{"formula": "intermetallic ZrVSn", "sg": "P4/nmm, no. 129", "xc": "DFT-LDA", "cell volume per atom [Å³/atom]": 18.5}
{"formula": "MgZnPbSnS4", "sg": "P2/m, no. 10", "case": "+2.4% strain applied along the [010] axis", "xc": "SCAN0", "computed E_gap [eV]": 1.30}
{"formula": "intermetallic RhCu2In", "sg": "Cmmm, no. 65", "xc": "r2SCAN+D3(BJ)-ATM", "density of states within about 0.4 eV of the Fermi energy [states/eV per atom]": 0.270}
{"formula": "CsIF6", "sg": "R-3", "xc": "PBEsol+D3(BJ)", "mean clamped-ion dielectric constant": 2.402, "direction-averaged n(0)": 1.550, "double refraction (n_e − n_o)": 0.023}
{"formula": "In4P3Sb", "sg": "R3m", "xc": "DFT (PBEsol)", "cell volume per atom [Å³/atom]": 27.5}
{"formula": "W3SnSe4Te4", "sg": "Pmm2, no. 25", "xc": "r2SCAN+rVV10", "E_f [eV/atom]": -0.13}
{"formula": "intermetallic TiOsTl2", "sg": "F-43m, no. 216", "xc": "LAK", "cell volume per atom [Å³/atom]": 20.4}
{"formula": "intermetallic Rh2In3", "sg": "P-3m1, no. 164", "xc": "r2SCAN meta-GGA", "remark": "without LO-TO splitting", "top zone-centre optical mode [1/cm]": 195}
{"formula": "Zr2PbGeS6Se2", "sg": "Cm, no. 8", "xc": "optB86b-vdW", "cell volume per atom [Å³/atom]": 23.5}
{"formula": "indium gallium vanadium oxide (InGaV2O8)", "sg": "C2/m, no. 12", "xc": "r2SCAN+D3(BJ)-ATM", "static dielectric constant": 9.6}
{"formula": "intermetallic RuRh3", "sg": "P63/mmc, no. 194", "xc": "r2SCAN meta-GGA", "e-ph resistivity at 300 K (I ∥ ab) [μΩ·cm]": 15.93, "phonon contribution to the c-axis resistivity at 300 K [μΩ·cm]": 10.67, "electron-phonon coupling constant λ": 0.558, "electron mean free path (EMFP) at 300 K [nm]": 3.937}
{"formula": "KO2Cl", "sg": "Cmcm, no. 63", "xc": "DFT (PBEsol)", "remark": "doubtful: two programs disagree under PBEsol", "frequency of the lowest Γ-point optical mode (negative values denote imaginary frequencies) [1/cm]": -45.21}
{"formula": "Ga6N2PAs3", "sg": "P3m1", "xc": "MACE-MPA-0 (machine-learned potential)", "cell volume per atom [Å³/atom]": 19.0}
{"formula": "intermetallic AuPd2Sn", "sg": "P4/mmm, no. 123", "case": "at the lattice parameters of AuAg2Sn", "xc": "HSE12+SOC", "computed E_gap [eV]": 0.00}
{"formula": "Sc2InBN4", "sg": "R3m, no. 160", "xc": "r2SCAN meta-GGA", "frequency of the lowest Γ-point optical mode (negative values denote imaginary frequencies) [1/cm]": -568.7, "mean clamped-ion dielectric constant": 9.893, "direction-averaged n(0)": 3.145}
{"formula": "Mg3Zn3S2Se4", "sg": "Cm, no. 8", "case": "-1% strain applied along the [010] axis", "xc": "HSE06 hybrid DFT", "distance from Se to its farthest first-shell neighbor [Å]": 2.592, "average strain perpendicular to the loading direction [%]": 0.310}